Simulation summary

formula	symmetry	system	theory	remark	result
TaNbAsP	Pc	(010) in-plane biaxial strain of +0.8%	PBE	-	energy relative to the unstrained cell 2.594 meV/atom; mean in-plane stress, positive in tension 3.214 GPa
MgCdZn2O4	P3m1	(0001) in-plane biaxial strain of +1.5%	r2SCAN	-	energy relative to the unstrained cell 3.051 meV/atom; mean in-plane stress, positive in tension 2.548 GPa
AuFeTe2	Cm	+1.5% [100] uniaxial strain	SevenNet-0 (machine-learned potential)	doubtful	energy relative to the unstrained cell 0.473 meV/atom; uniaxial stress, positive in tension 0.363 GPa
BaCaTi2O6	P4/mmm	+1.5% biaxial strain in the (110) plane	rigid-ion Morse (force field)	-	energy relative to the unstrained cell 5.786 meV/atom; mean in-plane stress, positive in tension 4.986 GPa
SnGe	R-3m	(0001) in-plane biaxial strain of -1.5%	LDA	-	energy relative to the unstrained cell 4.704 meV/atom; mean in-plane stress, positive in tension -1.869 GPa
zinc-blende ZnS	F-43m	(001) in-plane biaxial strain of -1.2%	LDA	-	energy relative to the unstrained cell 1.758 meV/atom; mean in-plane stress, positive in tension -1.268 GPa
YSc2In2N5	R-3m	biaxially strained by -1.5% in the (0001) plane, cell otherwise fixed	PBE	-	energy relative to the unstrained cell 8.484 meV/atom; mean in-plane stress, positive in tension -7.143 GPa
Cu2GaAlO4	P-3m1	+2% [0001] uniaxial strain	PET-MAD-S 1.6+D3(BJ) (machine-learned potential)	-	energy relative to the unstrained cell 6.395 meV/atom; uniaxial stress, positive in tension 9.938 GPa